Computed values

## ScHfBi (I4/mmm)
DFT (r2SCAN) results
⟨ε2^inter⟩ (800–2500 nm): 26

## rhombohedral NbV2C2 (R-3m, #166)
DFT (r2SCAN) results
⟨ε2^inter⟩ (800–2500 nm): 33

## tetragonal TaMoC (P4/nmm, #129)
DFT (r2SCAN) results
⟨ε2^inter⟩ (800–2500 nm): 24

## monoclinic Ru2Rh4Pt3 (C2/m, #12)
DFT (r2SCAN) results
⟨ε2^inter⟩ (800–2500 nm): 116

## orthorhombic Ca3Pt3Ga8 (Immm, #71)
DFT (r2SCAN) results
⟨ε2^inter⟩ (800–2500 nm): 28

## hexagonal Ti4AsN3 (P6_3/mmc, #194)
DFT (r2SCAN) results
⟨ε2^inter⟩ (800–2500 nm): 59

## AlSnS2 (R-3m)
DFT (r2SCAN) results
⟨ε2^inter⟩ (800–2500 nm): 4.8

## hexagonal Ho5Si3B (P6_3/mcm, #193)
DFT (r2SCAN) results
⟨ε2^inter⟩ (800–2500 nm): 25

## tetragonal PdAuBi4 (I4/mcm, #140)
r²SCAN+rVV10 results
⟨ε2^inter⟩ (800–2500 nm): 63

## tetragonal La5Al4Br4 (I4/mcm, #140)
r²SCAN+rVV10 results
⟨ε2^inter⟩ (800–2500 nm): 20

## cubic Y6In2ON (Fm-3m, #225)
DFT (r2SCAN) results
⟨ε2^inter⟩ (800–2500 nm): 9.1

## Ru2GeSi (P4/mmm)
DFT (r2SCAN) results
⟨ε2^inter⟩ (800–2500 nm): 13

## Y2MnCo3 (P63/mmc)
DFT (r2SCAN) results
⟨ε2^inter⟩ (800–2500 nm): 43

## Ti8Rh3Pd (P4/mmm)
DFT (r2SCAN) results
⟨ε2^inter⟩ (800–2500 nm): 45

## rhombohedral Ca2LaAg2Sn2 (R-3m, #166)
DFT (r2SCAN) results
⟨ε2^inter⟩ (800–2500 nm): 14

## tetragonal BaMgIrGa2 (P4/mmm, #123)
DFT (r2SCAN) results
⟨ε2^inter⟩ (800–2500 nm): 7.2

## monoclinic Sc8P3Se4 (C2/m, #12)
DFT (r2SCAN) results
⟨ε2^inter⟩ (800–2500 nm): 23

## monoclinic LaZn3Ga2 (C2/m, #12)
DFT (r2SCAN) results
⟨ε2^inter⟩ (800–2500 nm): 38

## tetragonal ScZr2NbO (P4/mmm, #123)
DFT (r2SCAN) results
⟨ε2^inter⟩ (800–2500 nm): 39

## trigonal CaScNi2P2 (P-3m1, #164)
DFT (r2SCAN) results
⟨ε2^inter⟩ (800–2500 nm): 26

## Ti5Ir4Zn (P4/mmm)
DFT (r2SCAN) results
⟨ε2^inter⟩ (800–2500 nm): 34

## tetragonal Y2FeIn (P4/mmm, #123)
DFT (r2SCAN) results
⟨ε2^inter⟩ (800–2500 nm): 21

## tetragonal Mg2ZrRh4Ga (P4/mmm, #123)
DFT (r2SCAN) results
⟨ε2^inter⟩ (800–2500 nm): 27

## orthorhombic BaRh2Si2 (Fddd, #70)
DFT (r2SCAN) results
⟨ε2^inter⟩ (800–2500 nm): 24

## tetragonal LaRh5SnP2 (P4/mmm, #123)
DFT (r2SCAN) results
⟨ε2^inter⟩ (800–2500 nm): 27

## tetragonal Nb5Cr4Fe (P4/mmm, #123)
DFT (r2SCAN) results
⟨ε2^inter⟩ (800–2500 nm): 33

## trigonal Cs2PtHg (P-3m1, #164)
DFT (r2SCAN) results
⟨ε2^inter⟩ (800–2500 nm): 6.2

## monoclinic NbCo2B2 (P2_1/m, #11)
DFT (r2SCAN) results
⟨ε2^inter⟩ (800–2500 nm): 39

## tetragonal ZrPd4Zn2Ga (P4/mmm, #123)
DFT (r2SCAN) results
⟨ε2^inter⟩ (800–2500 nm): 27

## orthorhombic SrAg2Au10 (Fmmm, #69)
DFT (r2SCAN) results
⟨ε2^inter⟩ (800–2500 nm): 47

## tetragonal Nb14MoAl (P4/mmm, #123)
DFT (r2SCAN) results
⟨ε2^inter⟩ (800–2500 nm): 59

## PdAg4Au4 (I4/mmm)
DFT (r2SCAN) results
⟨ε2^inter⟩ (800–2500 nm): 36